formula; symmetry; method; result
CaYAgSe3; P21/m, No. 11; r2SCAN+rVV10; "elastic constant (C11) 65.1 GPa; elastic constant (C12) 27.8 GPa; elastic constant (C13) 50.7 GPa; elastic constant (C22) 112 GPa; elastic constant (C23) 40.4 GPa; elastic constant (C33) 70.4 GPa"
YScMg2Ag4; R-3m, No. 166; r²SCAN; "states at the Fermi level per eV per atom of its element (Y 4d) 1.34; states at the Fermi level per eV per atom of its element (Sc 3d) 1.62; states at the Fermi level per eV per atom of its element (Ag 4d) 0.055"